{"compound": "VTe2H", "space_group": "No. 160", "system": "two-dimensional crystal, layer number N = 1", "method": "LDA", "electron affinity (EA) [eV]": 4.28}
{"compound": "Ir5Ca2B4", "space_group": "No. 69", "system": "substitutional copper impurity at the iridium site (site 3 of 3), on 1 of 15 sublattice sites", "method": "r2SCAN", "near-Fermi-level density of states (DOS, window half-width ≈ 0.4 eV) [states/eV per atom]": 0.200}
{"compound": "SnPt2Sb3", "space_group": "No. 6", "method": "r2SCAN", "cell parameter a [Å]": 5.367, "lattice constant b [Å]": 4.005, "cell length c [Å]": 6.606}
{"compound": "ScCoP", "space_group": "Pnma", "system": "(010) surface, 9.3 Å film", "method": "LDA", "WF [eV]": 4.14}
{"compound": "Ga2In6As5Sb3", "space_group": "No. 8", "system": "neutral antimony-site vacancy (site 1 of 3), pure-element reservoirs, 32-atom supercell", "method": "LDA", "remark": "doubtful: it includes the strain energy of another functional's geometry", "E_f [eV]": 2.37}
{"compound": "IrPTe", "space_group": "No. 29", "system": "(010)-oriented surface, 18.2 Å thick", "method": "r2SCAN", "electron affinity (EA) [eV]": 4.31}
{"compound": "β-RbCrCl3", "space_group": "C2/m", "system": "(100) surface, 18.0 Å film", "method": "SOGGA", "remark": "not the ground state", "IP [eV]": 3.38}
{"compound": "Pt2GdGe2", "space_group": "No. 129", "system": "(100)-oriented surface, 6.4 Å thick", "method": "HSE06", "magnetic moment [μB/atom]": 1.47}